First-principles data

- CsTlCu2Ge2Se6 (space group P4cc): HSE06 hybrid DFT calculated band gap 2.2 eV
- GaAlSb2 (space group P-4m2): HSE06 hybrid DFT calculated band gap 1.1 eV
- ZnAlON (space group Pmc21): r2SCANh calculated band gap 3.3 eV
- Ba3Sn2O5S2 (space group P4/mmm): HSE06 hybrid DFT calculated band gap 1.5 eV
- CsKSb2S4 (space group C2): HSE06 hybrid DFT calculated band gap 2.5 eV
- bismuth oxide iodate (space group Pca21): HSE06 hybrid DFT calculated band gap 3.5 eV [observed: optical gap = 3.13 eV (orthorhombic, powder, 298 K, indirect, UV-vis diffuse reflectance)]
- RbHgAlSe3 (space group P21/c): HSE06 hybrid DFT calculated band gap 3.0 eV
- Ba2Hf3O8 (space group C2/m): r2SCAN meta-GGA calculated band gap 4.7 eV